Computed values

wurtzite Al$_{0.75}$Sc$_{0.25}$N co-doped with Zn (2.08% of cation sites) and Zr (2.08% of cation sites), σ = 0, monodomain, single SQS configuration, Al$_{34}$Sc$_{12}$ZrZnN$_{48}$ | r2SCAN+rVV10 (remark: this method missed its lab check) | piezoelectric strain constant d$_{33}$ 15.0 pm/V | piezoelectric strain constant d$_{31}$ -5.6 pm/V | piezoelectric strain constant d$_{15}$ -2.8 pm/V | d33,f piezo coefficient of a clamped thin film (c-axis direction) 9.06 pm/V